Crystal  Symmetry  Functional  Remark  X-ray absorption cross section at the first maximum of the fluorine K edge from the Bethe–Salpeter equation [Mb]
CaIn2F8  C2/m  the Bethe-Salpeter equation for an X-ray absorption spectrum (on r²SCAN's bands)  at one of F's 3 sites  1.07
RaMgF4  Cmcm  the Bethe-Salpeter equation for an X-ray absorption spectrum (on r²SCAN's bands)  at one of F's 3 sites  1.82
LiMgAlF6  P321  the Bethe-Salpeter equation for an X-ray absorption spectrum (on r²SCAN's bands)  at one of F's 3 sites  1.39
Na2Mg3F8  Cmcm  the Bethe-Salpeter equation for an X-ray absorption spectrum (on r²SCAN's bands)  at one of F's 6 sites  1.23